{"formula": "amorphous gallium zinc oxide (1:2 Ga:Zn) with one O replaced by N", "case": "defect charge state 0, N forming bonds of 1.82 Å with Ga and of 1.91 and 1.95 Å with Zn", "xc": "r2SCAN", "remark": "a learned potential made the glass", "Bader charge of that N [e]": -1.15}